Within r²SCAN+D3(BJ), Na3V6N11 (space group P4bm, #100) (+1.2% biaxial strain parallel to (100)) is found to have an electron effective mass of 1.63 mₑ.
Within r²SCAN+rVV10, WMoS4 (space group Pmma, #51) (at a pressure of 4 GPa) is found to have an electron effective mass of 0.57 mₑ.
Within LDA, Ag2MgC2O6 (space group R-3, #148) is found to have an electron effective mass of 0.60 mₑ.
Sr2SnTiO6 (space group Pmm2, #25) was studied in r²SCAN (remark: doubtful), where its electron effective mass equals 1.07 mₑ.